crystal; symmetry; system; method; remark; result
alpha-quartz SiO2; P3221; C–C complex (C_O–C_O); DFT-HSE06; C_O–C_O(-4) may not be converged; "metastable trap level E_t − E_v (-3/-4) 6.86 eV; metastable trap depth E_c − E_t (-3/-4) 0.92 eV"
monoclinic HfO2; P21/c; Mg–Lu complex (Mg_Hf–Lu_Hf); DFT-HSE06; the host may rearrange around Lu_Hf–Mg_Hf(-1); "metastable trap level E_t − E_v (-1/-2) 1.85 eV; metastable trap depth E_c − E_t (-1/-2) 3.84 eV"
bixbyite In2O3; Ia-3; Ge–C complex (Ge_In–C_O); DFT-r2SCAN; "the host may rearrange around C_O–Ge_In(+7); C_O–Ge_In(+7) may not be converged"; metastable trap level E_t − E_v (+7/+6) 0.19 eV
cubic Y2O3; -; Zn-for-Y substitution (Zn_Y); DFT-r2SCAN; some electrons of Zn_Y(-3) may be the host's own; metastable trap level E_t − E_v (-2/-3) 4.39 eV
β-Si3N4; -; O–C complex (O_i–C_Si); DFT-HSE06; "C_Si–O_i(+2) can rearrange into a lower defect; C_Si–O_i can rearrange into a lower defect; the host may rearrange around C_Si–O_i(+2)"; "metastable trap level E_t − E_v (+2/+1) 0.19 eV; metastable trap depth E_c − E_t (+2/+1) 5.58 eV"
diamond-cubic Ge; Fd-3m; N–B complex (N_Ge–B_Ge); DFT-HSE06; -; "metastable trap level E_t − E_v (-2/-3) 0.53 eV; metastable trap depth E_c − E_t (-2/-3) 0.22 eV"
zincblende ZnSe; F-43m; vacancy–vacancy complex (Vac_Zn–Vac_Se); DFT-r2SCAN; -; metastable trap level E_t − E_v (-1/-2) 1.12 eV
4H-SiC; P63mc; As on Si's site next to P on C's site; DFT-r2SCAN; As_Si–P_C(0) can rearrange into a lower defect; metastable trap level E_t − E_v (+1/0) 2.07 eV
alpha-Al2O3; -; H–C complex (H_i–C_Al); DFT-HSE06; -; "metastable trap level E_t − E_v (+1/0) 2.32 eV; metastable trap depth E_c − E_t (+1/0) 5.79 eV; metastable trap level E_t − E_v (0/-1) 5.68 eV; metastable trap depth E_c − E_t (0/-1) 2.42 eV"
baddeleyite (ZrO2); -; N–Hf complex (N_O–Hf_Zr); DFT-r2SCAN; -; "metastable trap level E_t − E_v (+4/+3) 0.81 eV; metastable trap level E_t − E_v (+3/+2) 0.50 eV; metastable trap level E_t − E_v (+2/+1) 1.52 eV; metastable trap level E_t − E_v (+1/0) 0.81 eV; metastable trap level E_t − E_v (0/-1) 0.88 eV"
GaSb-I; -; Sb vacancy defect (Vac_Sb); DFT-r2SCAN; "v_Sb(-1) can rearrange into a lower defect; v_Sb can rearrange into a lower defect"; metastable trap level E_t − E_v (0/-1) 0.12 eV
β-Ga2O3; C2/m; C-for-O substitution (C_O); DFT-HSE06; -; "metastable trap level E_t − E_v (+1/0) 1.90 eV; metastable trap depth E_c − E_t (+1/0) 2.28 eV"
sinoite (Si2N2O); -; H–F complex (H_i–F_O); DFT-HSE06; -; "metastable trap level E_t − E_v (+2/+1) 3.02 eV; metastable trap depth E_c − E_t (+2/+1) 3.59 eV; metastable trap level E_t − E_v (-1/-2) 4.39 eV; metastable trap depth E_c − E_t (-1/-2) 2.21 eV"
BN; F-43m; H–C complex (H_i–C_N); DFT-HSE06; -; "metastable trap level E_t − E_v (-1/-2) 4.77 eV; metastable trap depth E_c − E_t (-1/-2) 1.02 eV"
ZrSiO4; I41/amd; F on O's site next to a vacancy of O; DFT-r2SCAN; -; "metastable trap level E_t − E_v (+3/+2) 3.22 eV; metastable trap level E_t − E_v (+2/+1) 1.56 eV; metastable trap level E_t − E_v (+1/0) 4.63 eV; metastable trap level E_t − E_v (0/-1) 4.55 eV"
2H-AlN; -; Ga–C complex (Ga_Al–C_N); DFT-r2SCAN; C_N–Ga_Al(+5) may not be converged; metastable trap level E_t − E_v (+5/+4) -0.40 eV